DFT results

trisilylamine adsorbed on 4H-SiC(0001), with one OH on each top Si atom, not dissociated, surface concentration 1.02E14 cm-2 by ωB97M-V//r2SCAN+rVV10 (remark: not checked against measurements; an idealized termination) => adsorption energy (negative if bound) -0.55 eV
individual Nb atom on a free-standing 1H-WSe$_2$ membrane with a single-atom W vacancy, deposited from above, final relaxed position by r2SCAN+rVV10 (remark: this method missed its lab check) => height above the sheet's mid-plane 2.46 Å
alpha-cristobalite SiO$_2$ (101) surface carrying 4.9 × 10¹⁴ single silanols/cm², band of the Si-O stretch of OH bonded to Si (mixed with the bend of OH bonded to Si; one mode per cell) at the reacting site after the step O-HfCl3* + H2O → O-HfCl2(OH)* + HCl (earlier: HfCl4 binds at O-H and loses Cl as HCl), cell area 1.6 nm² by DFT-PBEsol (remark: the product may have lower forms) => mean length of the stretching bonds 1.620 Å
a single Ir adatom at a close-packed step of Mo(110) by transition-state theory on PBEsol with r2SCAN+rVV10's prefactor (remark: the same calculation in r2SCAN+rVV10 missed its lab check on barriers) => rate per path of hopping along the step's foot (25 °C) 8.5 s⁻¹, rate per path of hopping along the step's foot (100 °C) 1600 s⁻¹, rate per path of hopping along the step's foot (250 °C) 650000 s⁻¹, rate per path of hopping along the step's foot (400 °C) 1.8e+07 s⁻¹
free pair of neutral phosphorus and rhenium atoms, lowest-energy state found, separate α and β spatial orbitals by scalar-relativistic ωB97M-V (remark: unlike r2SCAN's) => net number of unpaired spins (1.4 Å apart) 2, net number of unpaired spins (1.5 Å apart) 2, net number of unpaired spins (1.6 Å apart) 2, net number of unpaired spins (1.8 Å apart) 2
a free-standing (-111) film of 6 cation layers cut from monoclinic (P21/c) HfO2, bare, doped with 1 La for Hf and 1 F for O per 44 Å² cell, dopants in the middle layers by one-shot HSE06 on r2SCAN+rVV10 orbitals and geometries (remark: not checked against measurements; the k-mesh can miss a band edge) => ionisation energy (face with the higher vacuum level) 7.57 eV, ionisation energy (face with the lower vacuum level) 7.14 eV, electron affinity (face with the higher vacuum level) 2.57 eV, electron affinity (face with the lower vacuum level) 2.14 eV, computed band gap (counting any surface states) 5.00 eV
an isolated pair of neutral K and Te atoms, lowest electronic state found, head-on collision, by centre-of-mass energy by scalar-relativistic MP2 (remark: not checked against measurements) => distance of closest approach (at 1 eV) 2.205 Å, distance of closest approach (at 3 eV) 2.056 Å, distance of closest approach (at 10 eV) 1.780 Å, distance of closest approach (at 30 eV) 1.474 Å, distance of closest approach (at 100 eV) 1.155 Å, distance of closest approach (at 300 eV) 0.861 Å
surface reaction CH$_3$C(CH)CC(CH$_2$)CH$_3$(ads) + O(ads) → CH$_3$C(CH)CC(CH)CH$_3$(ads) + OH(ads) on Ru(10$\bar{1}$1) by r2SCAN+rVV10//rev-vdW-DF2 (remark: not checked against measurements) => reaction energy (each species adsorbed separately) 0.12 eV
monoclinic zirconia (P2$_1$/c), Ge$_{i}$ center, at the global minimum of its migration energy profile by DFT-PBEsol (remark: a rival form or path lies close; not checked against measurements) => lowest principal value of the elastic dipole (positive if it expands the crystal) (charge +4, Fermi level at the valence band top) 0.3 eV, middle principal value of the elastic dipole (positive if it expands the crystal) (charge +4, Fermi level at the valence band top) 11.5 eV, highest principal value of the elastic dipole (positive if it expands the crystal) (charge +4, Fermi level at the valence band top) 25.1 eV
the reaction MoH2(Cp)* → MoH(Cp)* + H* on Mo/N-terminated β-Mo2N(001) by rev-vdW-DF2 (remark: this method puts whole depositions too far uphill) => reaction energy (each species adsorbed separately) 0.13 eV
[VO$_2$(H$_2$PO$_4$)(H$_2$O)$_3$] in aqueous solution, distorted octahedral, singlet, ligand bound by 1 phosphoryl O, protonated at phosphoryl O ×2; ligand, in any protonation state: phosphate by ωB97M-V/SMD//B3LYP-D4 with no outer waters => HOMO energy -10.554 eV, LUMO energy (may be a diffuse state) -0.092 eV, continuum solvation energy -188.6 kJ/mol, dipole moment 11.71 D
Hf$_2$CuGe$_4$ (Cmcm), r2SCAN-relaxed structure, c < a < b by PBEsol + Boltzmann transport with a constant mean free path (remark: the same calculation in r2SCAN missed its lab check; so anisotropic that a polycrystal's value can lie far from the mean) => apparent carrier density from the size of the mean Hall coefficient at 295 K 0.754 ×10²² cm⁻³, Hall mobility at 295 K per nm of mean free path 3.65 cm²/(V s)
cubic ceria, Sc$_{Ce}$ center by G0W0 from r2SCAN + r2SCAN relaxation energies (remark: less sure for a partly filled d or f shell; r2SCAN misplaces the host's 4f levels; the host's gap may be too narrow; not converged with the cell's size; not checked against measurements) => transition level above valence band (+2/+1) 0.65 eV
amorphous HfO$_2$ with 6.7 OH/nm², reaction O-H* + HfCpCl3 → O-Hf(C5H5)Cl2* + HCl (HfCpCl3 = trichloro(cyclopentadienyl)hafnium) at a full inhibitor layer of bis(dimethylamino)dimethylsilane (bound by SiMe2(NMe2)2 + H* → SiC4H12N* + C2H7N; 1.7 per nm²), less one molecule per cell,, 1.19 nm² supercell by ωB97M-V//r2SCAN+rVV10 (remark: not checked against measurements; from a constrained structure, not a true saddle; one patch of a glass that a learned potential made) => transition-state energy (relative to the separated reactants) -0.94 eV, activation barrier (from the adsorbed state) 0.49 eV, shift of the transition-state energy by the inhibitor (inhibited less uninhibited surface, each at its best site) 0.23 eV
SiHCH$_3$* on the Si-terminated hexagonal MoSi$_2$(10$\bar{1}$1) surface by rev-vdW-DF2 => shortest bond from adsorbate Si to surface Si 2.47 Å, shortest bond from adsorbate Si to surface Mo 2.49 Å, shortest bond from adsorbate H to surface Mo 1.79 Å, C-H bond length within the adsorbate 1.10 Å, C-Si bond length within the adsorbate 1.88 Å, Si-H bond length within the adsorbate 1.84 Å
the gas-phase ion-pair formation e⁻ + ZnEt(OtBu) → Zn(OtBu)⁻ + C2H5⁺ + e⁻ by r2SCAN-D4//ωB97X-D3(BJ) (remark: not checked against measurements) => thermochemical threshold energy at 0 K 9.40 eV
hydroxylated α-Al2O3(0001), with 15.3 bridging OH per nm², reaction O-SiMe3* + ZnEt2 → O-ZnEt* + SiMe3Et (inhibitor's displacement; following O-H* + SiMe3(NMe2) → O-SiMe3* + HNMe2; the grafted Si is bonded to one O of the surface), 1.37 nm² cell by r2SCAN+rVV10 => Bader charge of the reacting O atom at the transition state -1.49 e, Bader charge of the reacting Si atom at the transition state 2.65 e, Bader charge of the reacting Zn atom at the transition state 0.84 e, Bader charge of the reacting C atom at the transition state -0.30 e
substitutional Ti impurity at a lattice site 4.7 Å beneath the (111) surface of Al by r2SCAN+rVV10 on rescaled rev-vdW-DF2 geometries (remark: the same calculation in rev-vdW-DF2 missed its lab check on pure metals) => substitution energy (Ti taken from solid Ti, Al returned to solid Al) -1.34 eV
acid–base equilibrium [In(C$_6$H$_5$N$_3$)(H$_2$O)$_5$]³⁺ ⇌ H⁺ + [In(C$_6$H$_4$N$_3$)(H$_2$O)$_5$]²⁺ in aqueous medium, ligand, in any protonation state: benzotriazole by ωB97M-V/SMD//B3LYP-D4 with 12 explicit outer waters (remark: this method missed its lab check; the method's mean absolute error on like measurements is 1.6 log units) => pKa at 25 °C 4.1, standard Gibbs energy of reaction at 25 °C 23.6 kJ/mol
a-SiCN:H with 39 at.% H (modeled as Si$_{36}$N$_{22}$C$_{28}$H$_{54}$), reaction Si-C + H2O → Si-OH + H-C of one molecule with one Si-C bond, one typical scissile bond of 1.85 Å, first coordination shell of the attacked Si: 1 H, 1 N, 2 C, of the leaving C: 1 H, 3 Si at 106°, 110° and 116° from the bond by transition-state theory on r2SCAN+rVV10 (remark: not checked against measurements; the glass is a bond-switching model; may be several orders of magnitude too high; no tunnelling or back reaction) => log10 of the rate constant in s⁻¹ (once the molecule is beside the bond, 25 °C) -37.1, log10 of the rate per bond in s⁻¹ (in equilibrium with the gas at 1 bar, 25 °C) -37.1
gas-phase reaction In(OtBu)3 → In(OtBu)2 + OtBu by ωB97M(2)//PBE0-D3(BJ) (remark: not checked against measurements) => bond dissociation enthalpy at 298 K 318.4 kJ/mol
gas-phase dissociation B(allyl)Me2⁻ → B(allyl)Me + CH3⁻ by ωB97M-V//ωB97X-D3(BJ) (remark: not checked against measurements; the ion is at best metastable) => dissociation energy at 0 K 2.93 eV
interstitial O at the coincidence interface of RhAl(110) with O-terminated α-quartz SiO2(0001), area per solute 1.25 nm², supercell with 10:6 surface cells, rotation angle 0°, in-plane strains in SiO$_2$ of 0.9% and -1.1% by DFT-r2SCAN (remark: this method missed its lab check; an idealized interface, with no sites tried inside the SiO2; the partner has distorted; the conductor would break within itself first; the fracture surfaces are metastable; the bare oxygen-rich face may have a lower form) => Rice-Wang change in the work of separation per solute atom (negative if embrittling) (solute on the RhAl fracture surface) -0.81 eV, change in the work of separation per area (solute on the RhAl fracture surface) -0.10 J/m²
bare Ir(111), surface Ir atom (bonded to H and 9 Ir, and to P of the adsorbate; 0.2 Å above the adsorbate-free surface's top heavy atom) beside reacted PH3 (split into PH2 (on Ir) and H (on Ir)), coverage 0.98 per nm² by RPBE ΔSCF on r2SCAN+rVV10 geometries (remark: its lab check passed, but had no case like this; other products may be lower) => core-level Ir 4f7/2 binding energy (from the Fermi level, calibrated to one measured line) 60.63 eV, core-level Ir 4f7/2 binding-energy shift (relative to the substrate's own line) -0.18 eV